Task: estimate the r2SCAN result for CuCoTiS4 [Imma, #74].
Answer: reflectivity (450 nm) 38 %, reflectivity (550 nm) 43 %, reflectivity (633 nm) 43 % and reflectivity (650 nm) 43 %

Q: What does r²SCAN+rVV10 give for La4SnSeS2 [P2/m, #10]?
A: The reflectivity (450 nm) is 29 %, the reflectivity (550 nm) is 30 %, the reflectivity (633 nm) is 35 % and the reflectivity (650 nm) is 36 %.

Task: estimate the r2SCAN result for CuAuGa [P4_2/mmc, #131].
Answer: reflectivity (450 nm) 67 %, reflectivity (550 nm) 71 %, reflectivity (633 nm) 66 % and reflectivity (650 nm) 65 %

Task: estimate the r2SCAN result for La2Al3Si [Pmm2].
Answer: reflectivity (450 nm) 45 %, reflectivity (550 nm) 46 %, reflectivity (633 nm) 52 % and reflectivity (650 nm) 54 %